First-principles data

r2SCAN gives Co3 Cu1 Mg2 (R-3m) an absorptive part of the interband relative permittivity at 3 eV of 11 and an absorptive part of the interband relative permittivity at 5 eV of 5.8.
r2SCAN gives CaMgPtIn (Amm2) an absorptive part of the interband relative permittivity at 3 eV of 13 and an absorptive part of the interband relative permittivity at 5 eV of 3.4.
r2SCAN gives LaPt2ZnGa (I-4m2) an absorptive part of the interband relative permittivity at 3 eV of 14 and an absorptive part of the interband relative permittivity at 5 eV of 6.5.
r2SCAN gives PdPtSn2 (P21/m) an absorptive part of the interband relative permittivity at 0.5 eV of 83, an absorptive part of the interband relative permittivity at 0.75 eV of 59, an absorptive part of the interband relative permittivity at 1 eV of 38, an absorptive part of the interband relative permittivity at 1.25 eV of 28, an absorptive part of the interband relative permittivity at 1.5 eV of 24 and an absorptive part of the interband relative permittivity at 2 eV of 16.
r2SCAN gives Ca1 Ir1 La2 Sr1 (P4/mmm) an absorptive part of the interband relative permittivity at 3 eV of 8.4 and an absorptive part of the interband relative permittivity at 5 eV of 3.9.
r2SCAN predicts that Rh5 U1 Zn2 (I4/mmm) has an absorptive part of the interband relative permittivity at 3 eV of 26 and an absorptive part of the interband relative permittivity at 5 eV of 10.
r2SCAN gives Ag2 Au8 Sn1 (C2/m) an absorptive part of the interband relative permittivity at 0.5 eV of 157, an absorptive part of the interband relative permittivity at 0.75 eV of 73, an absorptive part of the interband relative permittivity at 1 eV of 40, an absorptive part of the interband relative permittivity at 1.25 eV of 24, an absorptive part of the interband relative permittivity at 1.5 eV of 15 and an absorptive part of the interband relative permittivity at 2 eV of 7.5.
r2SCAN+rVV10 gives Au1 Bi4 Pd1 (I4/mcm) an absorptive part of the interband relative permittivity at 0.5 eV of 117, an absorptive part of the interband relative permittivity at 0.75 eV of 87, an absorptive part of the interband relative permittivity at 1 eV of 51, an absorptive part of the interband relative permittivity at 1.25 eV of 45, an absorptive part of the interband relative permittivity at 1.5 eV of 34 and an absorptive part of the interband relative permittivity at 2 eV of 30.
r2SCAN gives Ge2 Rh4 Zn1 (P4/mmm) an absorptive part of the interband relative permittivity at 0.5 eV of 17, an absorptive part of the interband relative permittivity at 0.75 eV of 14, an absorptive part of the interband relative permittivity at 1 eV of 15, an absorptive part of the interband relative permittivity at 1.25 eV of 16, an absorptive part of the interband relative permittivity at 1.5 eV of 17 and an absorptive part of the interband relative permittivity at 2 eV of 15.
r2SCAN gives O6 Ru1 Sr2 Ti1 (P4/mmm) an absorptive part of the interband relative permittivity at 3 eV of 3.3 and an absorptive part of the interband relative permittivity at 5 eV of 6.8.
r2SCAN predicts that ScGaAl6 (Cmmm) has an absorptive part of the interband relative permittivity at 0.5 eV of 116, an absorptive part of the interband relative permittivity at 0.75 eV of 76, an absorptive part of the interband relative permittivity at 1 eV of 58, an absorptive part of the interband relative permittivity at 1.25 eV of 57, an absorptive part of the interband relative permittivity at 1.5 eV of 52 and an absorptive part of the interband relative permittivity at 2 eV of 42.
r2SCAN predicts that Al2 Cu1 Zr4 (I4mm) has an absorptive part of the interband relative permittivity at 0.5 eV of 83, an absorptive part of the interband relative permittivity at 0.75 eV of 64, an absorptive part of the interband relative permittivity at 1 eV of 47, an absorptive part of the interband relative permittivity at 1.25 eV of 39, an absorptive part of the interband relative permittivity at 1.5 eV of 26 and an absorptive part of the interband relative permittivity at 2 eV of 17.